crystal	symmetry	functional	calculated minimum direct band gap [eV]
ZrMo2O8	C2/m	DFT-HSE06	4.44